compound	space group	method	remark	result
C$_{10}$H$_{10}$Br$_4$I$_2$N$_2$O$_2$U	#2	r²SCAN+rVV10	-	nearest neighbours (N–H) 1.03 Å; nearest neighbours (H–C) 1.08 Å; nearest neighbours (C–C) 1.38 Å; nearest neighbours (U–O) 1.77 Å; nearest neighbours (C–I) 2.08 Å; nearest neighbours (H–Br) 2.30 Å
Cs6 O1 Te2	#225	r²SCAN+rVV10 shifted to the HSE06 gap	-	direct absorption at 589 nm 0.00 per μm; efficiency of an ideal solar cell 0.5 μm thick by direct absorption 5.9 %
TaCrIr2	I4/mmm	r²SCAN	-	volume 14.9 Å³/atom
Ca2Mg3Pt2Sn	Cm	r²SCAN	metallic, and in good metals electrons carry most of the heat	bulk over shear modulus 2.28; longitudinal sound speed 3.92 km/s; transverse sound speed 2.06 km/s; mean sound speed 2.31 km/s; Debye temperature 243 K; minimum lattice thermal conductivity 0.56 W/(m K)
H4 I1 P1	#129	r²SCAN+rVV10	-	nearest neighbours (P–H) 1.41 Å; nearest neighbours (H–I) 2.81 Å
C$_8$H$_{18}$N$_3$OP	#2	r²SCAN	-	r2SCAN gap without the coupling 5.59 eV
Cs1 N4 Na1	#141	r²SCAN	-	calculated band gap 0.00 eV
Ga1 Mg1 Zn11	#12	r²SCAN	-	shear modulus 26.3 GPa; Young's modulus 71.3 GPa; Poisson ratio 0.35; density 6.82 g/cm³; hydrostatic bulk modulus 79.9 GPa; universal anisotropy index 0.32
Ac2 La1 Rb3 S6	#12	r²SCAN+rVV10	-	mean electron effective mass 0.63 m_e
N2 O3 Zr8	#12	r²SCAN	-	field gradient Vzz (N) -0.91 ×10²¹ V/m²; field gradient's asymmetry (N) 0.26; quadrupole coupling size (N) 0.450 MHz; highest NQR line (N) 0.366 MHz
Ir1 Sn3 Y4	#25	r²SCAN	-	formation energy -0.81 eV/atom
As1 Ir1 La4 S2	#10	r²SCAN+rVV10	-	elastic constant (C46) 1.3 GPa